Calculated properties

We ran r²SCAN+D3(BJ)-ATM on an iodine dopant on a selenium site in a sheet of ordered SnS1.5Se0.5 (sublattice concentration 1/6) (remark: doubtful) and found that its work function is 5.0 eV.
We ran LDA on a molybdenum dopant on a tantalum site in C15 TaCr2 (sublattice concentration 1/8) (remark: doubtful: it includes the strain energy of another functional's geometry) and found that its substitution energy E_sub is 0.7 eV.